{"formula": "rubidium magnesium manganese hydride Rb₂MgMnH₆", "sg": "P3̄m1", "xc": "r²SCAN", "mean electron effective mass [electron masses]": 2.90}
{"formula": "Pt2ZnAl", "sg": "P4/mmm", "xc": "r²SCAN", "plasma frequency [eV]": 7.52, "rms Fermi velocity [×10⁵ m/s]": 12.3, "resistivity times mean free path [×10⁻¹⁶ Ω m²]": 11.2, "lowest plasma frequency [eV]": 6.27, "highest plasma frequency [eV]": 9.55, "resistivity times mean free path along best axis [×10⁻¹⁶ Ω m²]": 6.99}
{"formula": "InCmSe₂", "sg": "R3̄m", "xc": "HSE06", "calculated band gap [eV]": 1.24}
{"formula": "Mg₄Pd₂GeSi", "sg": "P6̄m2", "xc": "HSE06", "calculated band gap [eV]": 0.00}
{"formula": "Mn₂CuZn₉ intermetallic", "sg": "P1̄", "xc": "r²SCAN", "electrons per atom (filled shells, Mn 3d)": 5.8, "band centre from the Fermi level (filled shells, Mn 3d) [eV]": -2.85, "electrons per atom (filled shells, Cu 3d)": 9.8, "band centre from the Fermi level (filled shells, Cu 3d) [eV]": -3.40, "electrons per atom (filled shells, Zn 3d)": 10, "band centre from the Fermi level (filled shells, Zn 3d) [eV]": -7.84}
{"formula": "WO2Br2", "sg": "Cc", "xc": "r2SCAN+SOC", "r2SCAN gap with the coupling [eV]": 1.27}
{"formula": "BaMn2C2", "sg": "I4/mmm", "xc": "r²SCAN", "reflectance (450 nm) [%]": 36, "reflectance (550 nm) [%]": 40, "reflectance (633 nm) [%]": 43, "reflectance (650 nm) [%]": 45}
{"formula": "Mn2FeF6", "sg": "P42/mnm", "xc": "r2SCAN+U", "mean electron effective mass [electron masses]": 0.53}
{"formula": "rubidium scandium uranium selenide Rb₄Sc₃USe₈", "sg": "R3̄m", "xc": "r2SCAN+rVV10", "volume [Å³ per atom]": 28.3}
{"formula": "gadolinium bismuth oxide Gd₉Bi₅O₅", "sg": "P4/n", "xc": "r²SCAN", "nearest neighbours (Gd–O) [Å]": 2.24, "nearest neighbours (Gd–Bi) [Å]": 3.16}
{"formula": "MgAg3Zn2", "sg": "Cmmm", "xc": "r²SCAN", "unscreened plasma energy of free electrons [eV]": 7.93, "least unscreened plasma energy over polarisations [eV]": 7.40, "plasmonic quality −ε1/ε2 at 633 nm": 1.4, "sunlight absorbed by an opaque piece [%]": 19, "daylight through a 10 nm film [%]": 35, "width of hyperbolic range [eV]": 0.00}
{"formula": "Ag₇Ga₂Al₂ intermetallic", "sg": "Imm2", "xc": "r²SCAN", "permittivity at 633 nm (ε1)": -8.0, "permittivity at 633 nm (ε2)": 17}
{"formula": "FeCo₅ intermetallic", "sg": "Cmmm", "xc": "r²SCAN", "unscreened plasma energy of free electrons [eV]": 7.69, "least unscreened plasma energy over polarisations [eV]": 7.18, "lowest plasmon [eV]": 6.69, "plasmonic quality −ε1/ε2 at 633 nm": 0.05, "sunlight absorbed by an opaque piece [%]": 31, "daylight through a 10 nm film [%]": 27}
{"formula": "TlHg2InBr8", "sg": "P-1", "xc": "r2SCAN+rVV10", "volume [Å³ per atom]": 32.3}
{"formula": "sodium mercury chromium chloride NaHgCrCl₆", "sg": "P3̄1c", "xc": "r2SCAN+U+rVV10", "net magnetic moment [μB per atom]": 0.00}
{"formula": "BaGdCuTe3", "sg": "Cmcm", "xc": "r2SCAN+rVV10", "largest spin moment within a sphere [μB]": 7.01, "mean spin splitting in the top 1 eV of filled states [eV]": 0.008, "mean spin splitting in the bottom 1 eV of empty states [eV]": 0.003, "best other order less best altermagnet [meV per magnetic atom]": 0.1}